First-principles data

SevenNet-l3i5 (machine-learned potential) gives I substituting for Te (next to 3 Sc) in Sc2Ge2Te5 in P-3m1 (1 in 20) (remark: doubtful: it includes the strain energy of another functional's geometry) a substitution energy E_sub of -0.6 eV.
SevenNet-l3i5 (machine-learned potential) gives a Cu substitutional on Co (next to 4 Co, 4 Ni and 4 Pt) in Co3 Fe1 Ni3 Pt1 in P-4m2, no. 115 (1 in 12) a substitution energy E_sub of 0.0 eV.
r2SCAN+D3(BJ) predicts that an As substitutional on S in Mo1 S2 Se2 Ta1 in P-6m2, no. 187 (1 in 8) has a substitution energy E_sub of 2.4 eV.
rev-vdW-DF2 predicts that a Bi substitutional on Ta (next to 6 Te) in Se1 Ta1 Te1 in P-6m2, no. 187 (1 in 8) has a substitution energy E_sub of 2.1 eV.
TPSS predicts that Zn substituting for Cu in delafossite CuAlO2 in R-3m (1 in 7) (remark: doubtful: it includes the strain energy of another functional's geometry) has a substitution energy E_sub of 0.5 eV.
MACE-MPA-0 (machine-learned potential) predicts that a W substitutional on Mo in Mo1 N4 Nb1 Ti2 in P-3m1, no. 164 (1 in 4) has a substitution energy E_sub of 0.3 eV.
DFT-PBEsol gives Si substituting for Sb in B2AsSb in R3m (1 in 7) (remark: doubtful: it includes the strain energy of another functional's geometry) a substitution energy E_sub of -0.6 eV.
SevenNet-l3i5 (machine-learned potential) predicts that a W substitutional on Hf in ordered Hf0.5Zr0.5N in P4/mmm, no. 123 (1 in 8) has a substitution energy E_sub of 4.4 eV.